Calculated properties

crystal  system  method  remark  result
clean AlN(10-10)  C atom (in C4H10Al; bonded to 3 H and C; C-C 1.55 Å) of reacted AlEt3 (split into C4H10Al (on Al and N) and C2H5 (on Al)), adsorbed at a surface density of 1.08 × 10¹⁴ per cm²  r2SCAN+rVV10  other products may be lower  smallest bonded C–H distance 1.09 Å; maximum bond distance r_max(C–H) 1.10 Å; Δz above the uppermost heavy atom of the adsorbate-free surface 2.8 Å
(101) surface of α-cristobalite SiO2 with a single-silanol density of 4.9 nm⁻²  C atom (in C6H20N4Ta; bonded to 3 H and N; one of 6 alike) of the adsorbed product of the step O-Ta(NMe2)4* + NH3 → O-Ta(NH2)(NMe2)3* + HNMe2 (earlier: Ta(NMe2)5 binds at O-H and loses NMe2 as HNMe2), adsorbed at a surface density of 0.61 × 10¹⁴ per cm²  r2SCAN+rVV10  the product may have lower forms  smallest bonded C–H distance 1.09 Å; maximum bond distance r_max(C–H) 1.10 Å; length of the C–N bond 1.45 Å; Δz above the uppermost heavy atom of the adsorbate-free surface 4.5 Å
bare Pnma-NiSi(010) (shortest cell edge along b)  C atom (bonded to 2 H and O, and to Si of the surface) of intact adsorbed HCHO, adsorbed at a surface density of 0.89 × 10¹⁴ per cm²  r2SCAN+rVV10  the thin slab distorts; the surface is metastable, as it has a lower form  smallest bonded C–H distance 1.09 Å; maximum bond distance r_max(C–H) 1.10 Å; length of the C–O bond 1.44 Å; C–Si(surf) bond length 1.95 Å; Δz above the uppermost heavy atom of the adsorbate-free surface 1.7 Å
amorphous HfO2 surface at a coverage of 6.7 F atoms per nm²  C atom (bonded to 3 H and Ga, and to Hf of the surface) of intact adsorbed GaMe3, adsorbed at a surface density of 0.84 × 10¹⁴ per cm²  r2SCAN+rVV10  one small patch, and a learned potential made the glass; the surface is metastable, as it has a lower form  smallest bonded C–H distance 1.09 Å; maximum bond distance r_max(C–H) 1.10 Å; length of the C–Ga bond 2.04 Å; C–Hf(surf) bond length 2.73 Å; Δz above the uppermost heavy atom of the adsorbate-free surface -1.2 Å
β-Si3N4(0001) with 6.0 F and 6.0 NH per nm²  C atom (in C2H5; bonded to 3 H and C) of reacted AlEt3 (split into C4H10AlF (with F from the slab, on F) and C2H5 (on Si)), adsorbed at a surface density of 0.67 × 10¹⁴ per cm²  r2SCAN+rVV10  other products may be lower  smallest bonded C–H distance 1.09 Å; maximum bond distance r_max(C–H) 1.10 Å; carbon–carbon bond length 1.53 Å; Δz above the uppermost heavy atom of the adsorbate-free surface 1.1 Å
clean C54-TiSi2(001)  C atom (bonded to 3 H, and to Si of the surface) of intact adsorbed CH3, adsorbed at a surface density of 0.64 × 10¹⁴ per cm²  r2SCAN+rVV10  the thin slab distorts; the surface is metastable, as it has a lower form  smallest bonded C–H distance 1.09 Å; maximum bond distance r_max(C–H) 1.12 Å; C–Si(surf) bond length 1.95 Å; Δz above the uppermost heavy atom of the adsorbate-free surface 1.9 Å
zinc-blende ZnS(110) with one H2S per top-layer Zn, one third dissociated to SH + H  C atom (in C2H5Zn; bonded to 2 H, C and Zn) of the adsorbed product of the step S-H* + ZnEt2 → S-ZnEt* + C2H6, adsorbed at a surface density of 0.82 × 10¹⁴ per cm²  r2SCAN+rVV10  the surface is metastable, as it has a lower form; the product may have lower forms  smallest bonded C–H distance 1.09 Å; maximum bond distance r_max(C–H) 1.10 Å; carbon–carbon bond length 1.53 Å; length of the C–Zn bond 1.97 Å; Δz above the uppermost heavy atom of the adsorbate-free surface 1.8 Å
bare W(110)  C atom (bonded to 2 H, N and C; one of 2 alike) of intact adsorbed SiMe3(NEt2), coverage 0.88 per nm²  r2SCAN+rVV10  -  smallest bonded C–H distance 1.10 Å; maximum bond distance r_max(C–H) 1.11 Å; length of the C–N bond 1.49 Å; carbon–carbon bond length 1.51 Å; Δz above the uppermost heavy atom of the adsorbate-free surface 3.0 Å
adsorbate-free (100) surface of Si0.5Ge0.5 with p(2×2)-ordered tilted dimers  C atom (in CH3; bonded to 3 H, and to Si of the surface) of reacted Pt(MeCp)Me3 (split into C8H13Pt (on Ge and Si) and CH3 (on Si)), adsorbed at a surface density of 0.82 × 10¹⁴ per cm²  r2SCAN+rVV10  one random arrangement of the alloy; other products may be lower  smallest bonded C–H distance 1.09 Å; maximum bond distance r_max(C–H) 1.10 Å; C–Si(surf) bond length 1.90 Å; Δz above the uppermost heavy atom of the adsorbate-free surface 1.3 Å